DFT results

r²SCAN on HSE06 geometries predicts that a vanadium atom occupying a B lattice site in c-BN (charge +1, spin 1/2, about D2d symmetry, nucleus: B with 4 N at 1.55 to 1.56 Å, 5.13 Å from the atom with the most spin, mean of 8 alike) has an e²qQ/h for ¹¹B of -0.09 MHz and an atomic spin population (Voronoi partitioning) of 0.000 electrons.